Calculated properties

| compound | symmetry | case | method | remark | result | measured |
|---|---|---|---|---|---|---|
| Ag$_2$Pd$_5$Te | I4mm | Se-for-Te substitution (Se$_\text{Te}$), site fraction 1/4 | PBEsol | - | electronic density of states near the Fermi level (within about 0.4 eV) 0.487 states/eV per atom | - |
| RbCoBiCl6 | P312 | (11-20) surface, 13.4 Å film | LDA | - | total magnetic moment per atom 0.33 μB/atom | - |
| AlPd$_2$La$_5$ | Fmmm | Pb-for-Al substitution (Pb$_\text{Al}$), site fraction 1/4 | HSE06 | - | substitutional energy -1.03 eV | - |
| GaSc$_3$O | Cmcm | - | r2SCAN+D3(BJ)-ATM | - | ΔH$_f$ -1.70 eV/atom | - |
| In$_3$Hf$_5$(110) slab | P4/mmm | thickness t = 4.3 Å | r2SCAN | - | E$_{surf}$ 1.58 J m-2 | - |
| Tl$_3$Sr$_5$ | Fmmm | Sn-for-Tl substitution (Sn$_\text{Tl}$) (10-fold site), site fraction 1/12 | PBEsol | - | substitutional energy -0.80 eV | - |
| orthorhombic vanadium pentoxide | Pmmn | Br-for-O substitution (Br$_\text{O}$) (1-fold site), site fraction 1/20 | HSE06 | - | calculated largest gap near E$_F$ 1.359 eV; calculated HOMO-LUMO gap 0.989 eV; net magnetic moment of the simulation cell (spin only) 1 μB; maximum site-projected spin moment 0.862 μB | undoped V2O5 (Pmmn): band gap 2.17 eV |
| Ni$_6$Y$_2$B | Fm-3m | - | MACE-MPA-0 (machine-learned potential) | - | mean atomic volume 13.5 Å³/atom | - |
| Pt$_3$BaAs(110) slab | Cmcm | thickness t = 10.9 Å | r2SCAN | - | E$_{surf}$ 0.75 J m-2 | - |
| B$_3$N$_2$P | C222 | S-for-N substitution (S$_\text{N}$) (site 3 of 3), site fraction 1/8 | HSE06 | doubtful: it includes the strain energy of another functional's geometry | substitutional energy 4.07 eV | - |
| Rh$_2$IrW | Amm2 | neutral Rh-on-W antisite defect (Rh$_\text{W}$) (site 1 of 2), supercell size: 32 atoms | PBEsol | - | electronic density of states near the Fermi level (within about 0.4 eV) 0.813 states/eV per atom | - |
| PdBe$_{12}$ | I4/mmm | neutral vacancy on the Be sublattice (V$_\text{Be}$) (site 2 of 3), supercell size: 52 atoms | mTASK | - | electronic density of states near the Fermi level (within about 0.4 eV) 0.129 states/eV per atom | - |
| Rh$_4$MnHf$_5$(110) slab | P4/mmm | thickness t = 4.5 Å | PBEsol | - | electronic density of states near the Fermi level (within about 0.2 eV) 0.776 states/eV per atom; spin polarization P close to the Fermi level -14.22 %; maximum site-projected spin moment 2.368 μB | - |
| RbSrCl3 | Pnma, no. 62 | - | HSE06 | - | ΔH$_f$ -2.45 eV/atom | - |
| Pd$_7$ScGe$_2$ | - | (100) slab, ~8 Å thick, indexed on the ordered crystal's axes | HSE06 | - | electronic density of states near the Fermi level (within about 0.2 eV) 0.282 states/eV per atom | - |
| BaCu2Al3 | P6/mmm | neutral Al interstitial, 36-atom cell | PBEsol | doubtful: a label or description may not fit the structure that was computed | electronic density of states near the Fermi level (within about 0.4 eV) 0.354 states/eV per atom | - |